Computed values

According to RPBE//rev-vdW-DF2, the reaction (CH3)3CNH2* → (CH3)3CNH* + H* on Mo(110) precovered with 10.7 O per nm² (1.12 nm² cell) (remark: the layer has a lower arrangement that the search missed; the barrier may be too high, as the path starts above the reactants' lowest state; the layer rearranges into a higher form than its reference, and a lower one may exist) has an activation energy from the adsorbed reactant of 1.62 eV and a transition-state destabilisation relative to the clean surface, both energies referenced to the gas (positive = less stable) of 0.83 eV.

According to optB88-vdW//rev-vdW-DF2, the reaction AlH2(N(CH3)3)* → AlH2* + N(CH3)3* on Al/Ru-terminated RuAl(110) (remark: the same calculation in rev-vdW-DF2 missed its lab check) has an activation energy from the adsorbed reactant of 1.56 eV.

At the optB88-vdW//rev-vdW-DF2 level, the breakup of surface-bound CH3OH into adsorbed CH3 and OH fragments on the (10-15) face of ruthenium already carrying 8.9 CO per square nanometer (simulation cell of 1.35 nm² in the surface plane) (remark: the same calculation in rev-vdW-DF2 missed its lab check on clean surfaces' barriers; the layer rearranges into a higher form than its reference, and a lower one may exist; the search may have missed a lower arrangement of the layer) shows an activation energy from the adsorbed reactant of 1.50 eV, a transition-state energy relative to the separately adsorbed products of 1.79 eV, a TS energy vs. gas-phase reactant of 0.55 eV and a transition-state destabilisation relative to the clean surface, both energies referenced to the gas (positive = less stable) of 0.38 eV.

According to r2SCAN+rVV10//rev-vdW-DF2, the reaction Ru(CO)4* → Ru(CO)3* + CO* on Ru/Si-terminated CsCl-type RuSi(110) precovered with 4.1 I per nm² (0.97 nm² cell) (remark: the same calculation in rev-vdW-DF2 missed its lab check on clean surfaces' barriers; the saddle has no imaginary mode on a rigid slab; the saddle is mainly another motion than the bond's breaking) has an activation energy from the adsorbed reactant of 0.40 eV and a TS energy vs. gas-phase reactant of -2.22 eV.

According to optB88-vdW//rev-vdW-DF2, the decomposition of SiHBr3* into SiBr3* and H* over the Mo/Si-terminated (110) facet of MoSi2 in its tetragonal phase (remark: the same calculation in rev-vdW-DF2 missed its lab check; it probably has a faster way to split; the saddle is mainly another motion than the bond's breaking) has an activation energy from the adsorbed reactant of 0.37 eV and a TS energy vs. gas-phase reactant of -2.06 eV.

According to r2SCAN+rVV10//rev-vdW-DF2, the H-elimination step cyclo[CH2CH2CHCHCH2CHCHCH]* → cyclo[CH2CHCHCH2CHCHCHCH]* + H* on an Rh(100) slab (remark: the same calculation in rev-vdW-DF2 missed its lab check) has an activation energy from the adsorbed reactant of 0.20 eV.

At the r2SCAN+rVV10//rev-vdW-DF2 level, the step HCOOH* → HCOO* + H* on hfac-precovered Ir(211) (1.6 hfac/nm²) (1.82 nm² cell, hfac: hexafluoroacetylacetonate) (remark: the same calculation in rev-vdW-DF2 missed its lab check on clean surfaces' barriers) shows an activation energy from the adsorbed reactant of 0.43 eV and a transition-state energy relative to the separately adsorbed products of 1.44 eV.

According to RPBE//rev-vdW-DF2, the reaction CH3CCHC* → CH2CCHC* + H* on Si-terminated HfSi(210) (axes b < c < a) has an activation energy from the adsorbed reactant of 0.98 eV.

At the rev-vdW-DF2 level, *CCHCHC(O)CCHCHC → *CCHCHCCCHCHC + *O over Pt(111) (remark: this method missed its lab check) shows an activation energy from the adsorbed reactant of 1.38 eV.

According to rev-vdW-DF2, Cl loss from SiHCl3* to give SiHCl2* and Cl* on the Si-terminated (10-12) facet of TaSi2 already carrying 7.9 Br adatoms per nm² (simulation cell of 1.53 nm² in the surface plane) (remark: this method missed its lab check on clean surfaces' barriers; the surface itself rearranges; the layer has a lower arrangement that the search missed; the layer rearranges into a higher form than its reference, and a lower one may exist; may include a further rebuilding of the surface; only an estimate, as no saddle converged) has an activation energy from the adsorbed reactant of 2.47 eV.

According to RPBE//rev-vdW-DF2, the reaction Al(CH3)2Cl2* → Al(CH3)2Cl* + Cl* on Al/Cu-terminated θ-CuAl2(101) has an activation energy from the adsorbed reactant of 0.30 eV.

According to RPBE//rev-vdW-DF2, cleavage of adsorbed cyclo[CH(SiH)CHCHCHCH] into adsorbed cyclopentadienyl and adsorbed SiH on the mixed Co/Si-terminated CoSi2(110) surface has an activation energy from the adsorbed reactant of 0.44 eV.

According to r2SCAN+rVV10//rev-vdW-DF2, I abstraction from adsorbed SiIN(C(CH3)(NCH3))(CH3), giving SiN(C(CH3)(NCH3))(CH3)* and I*, on Sc/Si-terminated ScSi(010) (axes c < a < b) (remark: the same calculation in rev-vdW-DF2 missed its lab check) has an activation energy from the adsorbed reactant of 0.03 eV.

At the RPBE//rev-vdW-DF2 level, the reaction C2H5* → CH3* + CH2* on Al-terminated Ni2Al3(10-11) shows an activation energy from the adsorbed reactant of 1.94 eV.

According to rev-vdW-DF2, SiH3Cl* dissociating to SiH2Cl* + H* on Co/Si-terminated CoSi(100) at 3.2 Me-amd/nm² (1.56 nm² cell, Me-amd: N,N'-dimethylacetamidinate) (remark: this method missed its lab check on clean surfaces' barriers; the surface itself rearranges; the layer rearranges into a higher form than its reference, and a lower one may exist; it may split as it lands; the layer has a lower arrangement that the search missed) has an activation energy from the adsorbed reactant of 0.19 eV.

At the r2SCAN+rVV10//rev-vdW-DF2 level, the decomposition of surface-bound SiBr3Cl to surface-bound SiBr3 and Cl on Si-terminated ZrSi2(021) (c < a < b) (remark: the same calculation in rev-vdW-DF2 missed its lab check; DFT didn't follow the whole path) shows an activation energy from the adsorbed reactant of 0.28 eV and a TS energy vs. gas-phase reactant of -0.21 eV.